Formula & Case & Theory & Remark & E_seg relative to the most stable site in bulk Mo (negative if bound) [eV] \\
\hline
interstitial C solute atom at the Σ27 asymmetric grain boundary of bcc Mo, (1 4̄ 1)/(1̄1 4̄ 5), 35.4° & site 36 of 67, sorted from most to least stable with an ML potential, 0.79 solute atoms nm⁻² & RPBE & not checked against measurements & -0.93 \\